Computed values

crystal; space group; case; theory; ionization potential [eV]
ordered CdSe0.5Te0.5; P3m1; (11-20) face, 4.5-Å-thick slab; DFT (PBE); 5.71